Simulation summary

DFT-HSE06 predicts that a (110)-oriented Cs2TaBr2I4 surface (C2/m) (6.4 Å thin film) has a DOS near EF (about ±0.2 eV) of 0.437 states/eV per atom. optB88-vdW predicts that a (11-20) film of HfZrBiSb (about 10 Å thick, with As for the outermost Bi) has a DOS near EF (about ±0.2 eV) of 0.721 states/eV per atom. SOGGA gives the (10-10) facet of YCoGa intermetallic (P-62m) (17.9 Å thin film) a DOS near EF (about ±0.2 eV) of 0.839 states/eV per atom. DFT-HSE06 gives a slab cut parallel to the (11-20) plane of Ni2AgIn2 intermetallic (approx. thickness 9 Å, Pd instead of the outermost Ag) (remark: doubtful) a DOS near EF (about ±0.2 eV) of 0.343 states/eV per atom. DFT (LDA) predicts that the (100) facet of BaGa2Si2 (barium gallium silicide) (Cmcm) (6.4 Å thin film) has a DOS near EF (about ±0.2 eV) of 0.520 states/eV per atom. DFT-PBEsol predicts that Ru2PtNiAl4 (R-3m) has a DOS near EF (about ±0.2 eV) of 0.394 states/eV per atom, a Hill shear modulus of 95.23 GPa, a VRH-averaged elastic modulus E of 247.8 GPa, an elastic constant C11 of 354.1 GPa, an elastic constant C12 of 142.2 GPa and an elastic constant C13 of 125.7 GPa. DFT-PBEsol predicts that a (311)-oriented fluorite-type PtSn2 surface (5.8 Å thin film) has a DOS near EF (about ±0.2 eV) of 0.460 states/eV per atom. vdW-DF gives a (001)-oriented vanadium metal surface (Fd-3m) (6.3 Å thin film) a DOS near EF (about ±0.2 eV) of 0.997 states/eV per atom. DFT-r2SCAN gives the (110) facet of Co2ZnSi (cobalt zinc silicide) (P4/mmm) (15.2 Å thin film) a DOS near EF (about ±0.2 eV) of 0.620 states/eV per atom. DFT-PBEsol gives a slab cut parallel to the (010) plane of Mg2Zn3Al2 intermetallic (thickness: approx. 10 Å, indexing: ordered cell, substitution: Ag for outermost Mg) (remark: doubtful) a DOS near EF (about ±0.2 eV) of 0.415 states/eV per atom. vdW-DF3-opt2 gives Sc2NiAl4Si2 (I4/mmm) a DOS near EF (about ±0.2 eV) of 0.361 states/eV per atom. r2SCAN+SOC gives the (100) facet of InSnBi intermetallic (I4mm) (7.2 Å thin film) (remark: doubtful) a DOS near EF (about ±0.2 eV) of 0.361 states/eV per atom. DFT-PBEsol gives the (110) facet of Ti4Mo intermetallic (I4/m) (10.1 Å thin film) a DOS near EF (about ±0.2 eV) of 1.478 states/eV per atom. DFT-r2SCAN predicts that Ba2AuSi (R3m) has a DOS near EF (about ±0.2 eV) of 0.646 states/eV per atom and an average Fermi velocity of 3.324 10⁵ m/s. DFT-HSE06 gives a (11-20)-oriented Hf4SbAsP2 surface (P-6m2) (9.3 Å thin film) a DOS near EF (about ±0.2 eV) of 0.264 states/eV per atom. BEEF-vdW gives L10 VPt a DOS near EF (about ±0.2 eV) of 0.772 states/eV per atom and an average Fermi velocity of 4.212 10⁵ m/s. DFT-r2SCAN gives the (110) facet of YScRhPt intermetallic (P4mm) (11.7 Å thin film) (remark: doubtful) a DOS near EF (about ±0.2 eV) of 0.509 states/eV per atom. HISS predicts that the (10-10) facet of Ti6CuTe2 (titanium copper telluride) (P-62m) (18.3 Å thin film) has a DOS near EF (about ±0.2 eV) of 0.447 states/eV per atom. DFT-PBEsol gives VPd2Cu intermetallic (P4/mmm) a DOS near EF (about ±0.2 eV) of 0.879 states/eV per atom, a Hill shear modulus of 82.02 GPa, a VRH-averaged elastic modulus E of 216.5 GPa, an elastic constant C11 of 324.1 GPa, an elastic constant C12 of 120.7 GPa and an elastic constant C13 of 161.5 GPa. DFT-PBEsol gives the (10-10) surface of Ta4Nb5 (P-3m1) (8.0 Å film) a DOS near EF (about ±0.2 eV) of 1.288 states/eV per atom. DFT-PBEsol predicts that a (10-10)-oriented MgZn2-type UNi2 surface (4.2 Å thin film) has a DOS near EF (about ±0.2 eV) of 1.898 states/eV per atom, a spin polarisation near the Fermi level of 47.28 % and a largest on-site spin moment of 1.863 Bohr magnetons. DFT-r2SCAN predicts that the (100) facet of Hf2Ga5 intermetallic (P4/mbm) (14.0 Å thin film) has a DOS near EF (about ±0.2 eV) of 0.640 states/eV per atom. vdW-DF-cx+SOC gives the (100) surface of UFe2Si2 (I4/mmm) (7.8 Å film) (remark: doubtful) a DOS near EF (about ±0.2 eV) of 1.422 states/eV per atom, a largest on-site spin moment of 1.303 Bohr magnetons and a largest magnitude of the atomic orbital moment μL of 1.099 Bohr magnetons. DFT-r2SCAN predicts that the (001) facet of ScNi4As2 (scandium nickel arsenide) (P4_2/mnm) (9.3 Å thin film) has a DOS near EF (about ±0.2 eV) of 0.805 states/eV per atom.